First-principles data

At the MS2 level, Ta2NbPt3Al6 (space group Cmmm, no. 65) (remark: doubtful: it includes the strain energy of another functional's geometry) shows a mixing energy relative to NbPtAl2 and TaPtAl2 in the P4/mmm structure of 1.091 meV/atom.